Calculated properties

## delafossite InCuO<sub>2</sub>, biaxial ε<sub>∥</sub> = -0.5%, (10-10) plane
PBEsol results
remark: doubtful
harmonic average of the effective mass of holes over crystal directions: 3.087 m0

## zinc-blende SnC in F-43m
r2SCAN results
harmonic average of the effective mass of holes over crystal directions: 0.185 m0
VRH shear modulus G: 92.58 GPa
Hill Young's modulus E<sub>H</sub>: 226.5 GPa
single-crystal elastic constant C11: 216.2 GPa
single-crystal elastic constant C12: 96.62 GPa

## Al<sub>2</sub>NP in P-3m1
r2SCAN results
computed band-gap energy: 0.0 eV

## KO4Cl in I41/a
PW91 results
computed smallest direct gap: 5.081 eV
lab value: KO4Cl (Pnma): band gap = 6.0 eV (approximate value)